Simulation summary

| Crystal | Space group | System | Method | Remark | Result | experimental value |
|---|---|---|---|---|---|---|
| Li3TaTe4 | Pm-3m | - | PET-OMat-S (machine-learned potential) | - | minimum optical phonon frequency ω_min at the Γ point (imaginary modes negative) -43.16 cm^-1 | - |
| Ta3VSe10 | Amm2 | - | DFT (r2SCAN) | - | volume per atom 32.1 Å^3/atom | - |
| InGaSb2 | F-43m | - | DFT (PBE) | doubtful: it includes the strain energy of another functional's geometry | ΔE vs. P-4m2 order 5.457 meV per atom | - |
| ZrC (zirconium monocarbide) | P63mc | - | DFT (PBEsol) | doubtful | density of electronic states g(E) within roughly 0.2 eV on either side of the Fermi level 0.077 states/eV per atom | - |
| Al3As2Sb | C2221 | - | PET-OMat-S+D3(BJ) (machine-learned potential) | - | formation enthalpy -0.27 eV per atom | - |
| TiSiGe | Pnma | - | DFT (PBEsol) | - | volume per atom 14.8 Å^3/atom | - |
| GeBiInTe4 | I-4m2 | - | MACE-MPA-0 (machine-learned potential) | - | formation enthalpy -0.12 eV per atom | - |
| Mg3CuS4 | P-6m2 | - | DFT (PBE) | - | density of electronic states g(E) within roughly 0.2 eV on either side of the Fermi level 0.655 states/eV per atom; largest atomic spin magnetic moment 0.001 μB | - |
| Ru2Ni | P4/nmm | - | DFT (LDA) | - | volume per atom 12.2 Å^3/atom | - |
| HfSnGe4Si2O16 | Cm | -1% biaxial strain in the (100) plane | PET-OMAD-S (machine-learned potential) | - | volume per atom 9.6 Å^3/atom | - |
| hexagonal tungsten disilicide | P6222 | - | DFT (PBE) | - | formation enthalpy -0.27 eV per atom | WSi2 (MoSi2-type, C11b, I4/mmm): formation enthalpy -92 kJ/mol (298 K) |
| alpha-nickel monosulfide | - | (0001) biaxial strain, ε = -2.4% | DFT (r2SCAN) | - | minimum optical phonon frequency ω_min at the Γ point (imaginary modes negative) 120.8 cm^-1 | - |
| vaesite (nickel disulfide) | - | - | AM05 | - | density of electronic states g(E) within roughly 0.4 eV on either side of the Fermi level 0.725 states/eV per atom | - |
| LiBiHf2O6 | P4/mmm | - | SevenNet-0 (machine-learned potential) | - | volume per atom 13.7 Å^3/atom | - |
| GeTe (germanium monotelluride) | P63/mmc | - | DFT (r2SCAN) | doubtful | density of electronic states g(E) within roughly 0.2 eV on either side of the Fermi level 0.116 states/eV per atom | - |
| Sc2InGaO6 | R3 | R3 order with 75% unlike pairs | DFT (PBEsol) | doubtful: it includes the strain energy of another functional's geometry | total energy with respect to the R3 configuration with 100% unlike-atom pairs -6.851 meV per atom | - |